crystal  symmetry  theory  formation energy per atom [eV atom⁻¹]
indium bismuth tin sulfide InBiSnS  No. 160  PET-OMat-S (machine-learned potential)  -0.13